Pb<sub>10</sub>S<sub>8</sub>SeTe [P-1] was studied in PET-OMat-S (machine-learned potential), where its transverse speed of sound in a polycrystal equals 1.819 km/s and its elastic Debye temperature equals 198.3 K.
Mg<sub>3</sub>N<sub>8</sub>Si<sub>4</sub>Zn [P1] was studied in PET-OMat-S (machine-learned potential), where its transverse speed of sound in a polycrystal equals 5.579 km/s and its elastic Debye temperature equals 833.6 K.
As<sub>3</sub>B<sub>4</sub>Sb [P-43m] was studied in PET-OMAD-S (machine-learned potential), where its transverse speed of sound in a polycrystal equals 4.147 km/s and its elastic Debye temperature equals 556.8 K.
Within PBEsol, Ga<sub>2</sub>InN<sub>6</sub>Sc<sub>3</sub> [C2/m] is found to have a transverse speed of sound in a polycrystal of 4.203 km/s and an elastic Debye temperature of 630.6 K.